Simulation summary

At the PET-OMat-S (machine-learned potential) level, ordered In0.8Al0.2Sb (R3m) shows a bulk modulus B of 41 GPa. According to r²SCAN, Cu5SnSi (P4/mmm) has a crystal density of 7.946 g/cc, an average nearest-neighbor distance of 2.453 Å, a length of lattice vector a of 3.983 Å, a length of lattice vector c of 6.120 Å and a first-shell ⟨d⟩ at the Cu site of 2.579 Å. At the PBEsol level, Ba3Sc2Cu2O5S2 (I4/mmm) shows a lowest Γ-point phonon frequency excluding acoustic modes (imaginary reported as negative) of 41.64 cm-1, an orientationally averaged electronic relative permittivity ε_r,∞ of 6.061, a static refractive index n(0) averaged over directions of 2.462 and a signed birefringence (n_ε − n_ω) of -0.141. At the r2SCAN+rVV10 level, BaBi2S4 (R-3m) (remark: without LO-TO splitting) shows a maximum zone-center phonon frequency (no LO-TO splitting) of 267 cm-1.